Computed values

formula & space group & case & theory & remark & distance between the Al-Al neighbours that the load stretches most (at 7.5% tensile strain) [Å] & distance between the Al-Al neighbours that the load stretches most (at 8.1% tensile strain) [Å] & distance between the Al-Al neighbours that the load stretches most (at 8.8% tensile strain) [Å] & distance between the Al-Al neighbours that the load stretches most (at 10% tensile strain) [Å] \\
\hline
cubic PtAl$_{2}$ & Fm$\bar{3}$m, no. 225 & fluorite structure, uniaxial tension along [211], all other stress components relaxed & r2SCAN meta-GGA & past the first instability in r2SCAN & 3.282 & 3.334 & 3.410 & 3.714 \\